Task: estimate the r²SCAN+rVV10 result for Y(SeH)Se (space group Pmn2<sub>1</sub>, No. 31).
Answer: mean Bader charge (Y) 1.98 e, mean Bader charge (H) -0.05 e and mean Bader charge (Se) -0.97 e

Task: estimate the r2SCAN result for Cr3GeN (space group Cmcm).
Answer: mean Bader charge (Cr) 0.90 e, mean Bader charge (Ge) -1.04 e and mean Bader charge (N) -1.65 e

Q: What does r2SCAN give for Ba3Mg8Zn3 (space group Immm)?
A: The mean Bader charge (Ba) is 1.08 e, the mean Bader charge (Mg) is 0.48 e and the mean Bader charge (Zn) is -2.37 e.

Q: What does r²SCAN+rVV10 give for BaLaAuS3 (space group Pnma)?
A: The mean Bader charge (Ba) is 1.50 e, the mean Bader charge (La) is 1.88 e, the mean Bader charge (Au) is -0.09 e and the mean Bader charge (S) is -1.10 e.

Q: What does r²SCAN+U give for CeB<sub>4</sub>O<sub>6</sub>(OH)<sub>2</sub>Cl (space group Cc, No. 9)?
A: The mean Bader charge (Ce) is 2.30 e, the mean Bader charge (H) is 0.60 e, the mean Bader charge (B) is 2.44 e, the mean Bader charge (O) is -1.56 e and the mean Bader charge (Cl) is -0.73 e.

Task: estimate the r2SCAN result for δ′-SrSiO<sub>3</sub> (space group P2<sub>1</sub>/c, No. 14).
Answer: mean Bader charge (Sr) 1.66 e, mean Bader charge (Si) 3.31 e and mean Bader charge (O) -1.66 e

Task: estimate the r2SCAN result for SrMg<sub>3</sub>Ga (space group P2<sub>1</sub>/m, No. 11).
Answer: mean Bader charge (Sr) 1.22 e, mean Bader charge (Mg) 0.71 e and mean Bader charge (Ga) -3.35 e

Task: estimate the r2SCAN result for MgZr<sub>2</sub>Ni (space group P4mm, No. 99).
Answer: mean Bader charge (Mg) 1.31 e, mean Bader charge (Zr) 0.25 e and mean Bader charge (Ni) -1.82 e

Q: What does r2SCAN give for La2Cu (space group Cmcm)?
A: The mean Bader charge (La) is 0.68 e and the mean Bader charge (Cu) is -1.36 e.

Q: What does r2SCAN give for Ta2WCu (space group P4/mmm)?
A: The mean Bader charge (Ta) is 0.80 e, the mean Bader charge (W) is -0.77 e and the mean Bader charge (Cu) is -0.83 e.

Task: estimate the r2SCAN result for CoSi<sub>4</sub> (space group I4/mmm, No. 139).
Answer: mean Bader charge (Co) -0.93 e and mean Bader charge (Si) 0.23 e

Q: What does r²SCAN+U give for orthorhombic LaTiO3 (space group Pnma)?
A: The mean Bader charge (La) is 2.12 e, the mean Bader charge (Ti) is 2.04 e and the mean Bader charge (O) is -1.39 e.

Task: estimate the r2SCAN result for UIrSn (space group P-62m, No. 189).
Answer: mean Bader charge (U) 1.51 e, mean Bader charge (Ir) -1.65 e and mean Bader charge (Sn) 0.14 e

Task: estimate the r²SCAN+rVV10 result for C<sub>15</sub>H<sub>14</sub>N<sub>4</sub>O (space group P-1, No. 2).
Answer: mean Bader charge (C) 0.23 e, mean Bader charge (H) 0.14 e, mean Bader charge (O) -1.20 e and mean Bader charge (N) -1.07 e

Q: What does r2SCAN give for Ba3RuN3 (space group Cmcm)?
A: The mean Bader charge (Ba) is 1.28 e, the mean Bader charge (Ru) is 0.57 e and the mean Bader charge (N) is -1.47 e.

Task: estimate the r²SCAN+U result for Fe<sub>3</sub>O<sub>2</sub>F<sub>4</sub> (space group P1, No. 1).
Answer: mean Bader charge (Fe) 1.86 e, mean Bader charge (O) -1.21 e and mean Bader charge (F) -0.79 e